With GGA-PBEsol, we obtain for Li5Cr2H13 (C2/m) a net spin moment of 0.00 Bohr magnetons per atom.
Calculations on Sr3Pt17Au5 (R3m) with r²SCAN yield a net spin moment of 0.00 Bohr magnetons per atom.
With r2SCAN+U, we obtain for KNiCrF6 (Imma) a net spin moment of 0.11 Bohr magnetons per atom.
With r²SCAN, we obtain for Hf2Al3C4 (P3m1) a net spin moment of 0.00 Bohr magnetons per atom.